DFT results

## a-Si3N4 surface bearing 4.3 NH2 groups and 4.3 NH groups per nm², reaction C2H7ClNSi* + H* → C2H8ClNSi at a full inhibitor layer of dichlorodimethylsilane (bound by SiMe2Cl2 + H* → SiC2H6Cl* + HCl; 2.6 per nm²), 1.16 nm² supercell
r²SCAN+rVV10 results
remark: one patch of a glass that a learned potential made; the slab has a lower form
Bader atomic charge of the Si atom taking part in the reaction, at the transition state: 3.20 e
Bader atomic charge of the H atom taking part in the reaction, at the transition state: 0.48 e

## amorphous SiO2 surface bearing 4.1 OH groups per nm², reaction O-[C3H9Si]* + MoO2Cl2 → O-MoOCl2(O[C3H9Si])* at a full inhibitor layer of hexamethyldisilazane (bound by SiMe3(NHSiMe3) + H* → SiC3H9* + SiC3H11N; 2.8 per nm²), 1.45 nm² supercell
r²SCAN+rVV10 results
remark: one patch of a glass that a learned potential made; the slab has a lower form
Bader atomic charge of the Si atom taking part in the reaction, at the transition state: 2.98 e
Bader atomic charge of the Mo atom taking part in the reaction, at the transition state: 2.54 e